DFT results

Formula; Space group; Method; ⟨ε_2^inter⟩ (800–2500 nm)
BaSr₂CaIn₄; R3̄m; r2SCAN; 23
UCr2Si2; I4/mmm; r2SCAN; 24
BaNiIrCu; R3m; r2SCAN; 25
Zr₆AuSb₂; P6̄2m; r2SCAN; 33
HfTa₃B₄; Pmm2; r2SCAN; 27
PrNiP; P6₃/mmc; r2SCAN; 21
MoPtSi; Pnma; r2SCAN; 33
ScNiSi3; Cmmm; r2SCAN; 22